Computed values

crystal  symmetry  system  method  average electron effective mass [m0]
SnGeSiN4  Cm  under biaxial strain of +1% in the (001) plane, other dimensions fixed  PBEsol  0.24
CdZn2Sc2O6  R3m  -  PBE  0.37